First-principles data

At the HSE06//r2SCAN+rVV10 level, β-Si3N4(0001) bearing 6.0 OH and 6.0 NH per nm², following the adsorption of 1.3 HCl per nm² (1.50 nm² cell) (remark: a rebuilt layer, which a real surface needn't reach; the starting surface has a lower form) shows a modification-induced vacuum level shift, measured against the potential deep inside the slab of 0.03 eV.

According to rev-vdW-DF2//r2SCAN+rVV10, the reconstructed, fluorinated rutile TiO2(110) surface with both terminal and bridging F, in which 5.2 O per nm² have each been replaced by 2 F (1.15 nm² cell) (remark: a rebuilt layer, which a real surface needn't reach; sensitive to the slab's thickness) has a modification-induced vacuum level shift, measured against the potential deep inside the slab of 0.31 eV.

At the HSE06//r2SCAN+rVV10 level, GaN(10-10) terminated by one NH2 per top Ga and one H per top N, loaded with 4.1 HCl/nm² (0.99 nm² cell) shows a modification-induced vacuum level shift, measured against the potential deep inside the slab of 2.52 eV.

At the rev-vdW-DF2//r2SCAN+rVV10 level, initially pristine α-MoO3(010) after substitution of 2 Cl for each of 5.4 O atoms per nm² (1.29 nm² cell) (remark: a rebuilt layer, which a real surface needn't reach; the slab may be too thin) shows a modification-induced vacuum level shift, measured against the potential deep inside the slab of -1.13 eV.

At the HSE06//r2SCAN+rVV10 level, α-quartz SiO2(10-10) with 7.6 vicinal silanols per nm², after adsorbing 1.5 HCl per nm² (1.31 nm² cell) shows a modification-induced vacuum level shift, measured against the potential deep inside the slab of 0.04 eV.

At the RPBE//r2SCAN+rVV10 level, an initially bare amorphous Al2O3 slab with 0.9 O/nm² removed and 2 Br added in place of each (1.11 nm² cell) (remark: a rebuilt layer, which a real surface needn't reach; one patch of a glass that a learned potential made) shows a modification-induced vacuum level shift, measured against the potential deep inside the slab of 0.63 eV.

At the rev-vdW-DF2//r2SCAN+rVV10 level, hexagonal La2O3(0001) with 11.6 HF nm⁻² adsorbed on the initially clean surface (1.20 nm² cell) (remark: a rebuilt layer, which a real surface needn't reach) shows a modification-induced vacuum level shift, measured against the potential deep inside the slab of -0.40 eV.

According to HSE06//r2SCAN+rVV10, F-adsorbed Si(111) (θ = 15.6 F/nm², clean starting surface: 2×2 with adatoms and rest atoms) (1.53 nm² cell) (remark: a rebuilt layer, which a real surface needn't reach; r2SCAN+rVV10 missed its lab check on level shifts) has a modification-induced vacuum level shift, measured against the potential deep inside the slab of 1.39 eV.

According to r2SCAN+rVV10, the (111) surface of cubic bixbyite Y2O3, initially clean, after substitution of 2 Br for each of 1.5 O atoms per nm² (1.94 nm² cell) has a modification-induced vacuum level shift, measured against the potential deep inside the slab of 1.04 eV.

At the rev-vdW-DF2//r2SCAN+rVV10 level, H-passivated 4H-SiC(000-1), one H on each outermost C, after 6.1 HF per nm² have been taken up (0.98 nm² cell) (remark: a rebuilt layer, which a real surface needn't reach; on the hexagonally stacked one of this polytype's two terraces; r2SCAN+rVV10 missed its lab check on level shifts) shows a modification-induced vacuum level shift, measured against the potential deep inside the slab of 1.42 eV.

At the rev-vdW-DF2//r2SCAN+rVV10 level, AlN(10-10) terminated by one OH per top Al and one H per top N, loaded with 8.6 HCl/nm² (0.93 nm² cell) (remark: a rebuilt layer, which a real surface needn't reach; the starting surface has a lower form) shows a modification-induced vacuum level shift, measured against the potential deep inside the slab of 0.62 eV.

At the r2SCAN+rVV10 level, initially clean rutile GeO2(110) with 3.7 adsorbed HCl molecules per nm² (1.07 nm² cell) (remark: sensitive to the slab's thickness) shows a modification-induced vacuum level shift, measured against the potential deep inside the slab of -0.26 eV.